Calculated properties

crystal, space group, case, functional, result
tetragonal Cu₆TaVTe₈, No. 115, (110) in-plane biaxial strain of +3%, HSE06, me* 1.54 mₑ
orthorhombic PbVS₃, No. 36, -, HSE03, largest single-site spin moment (m_max) 1.084 μ_B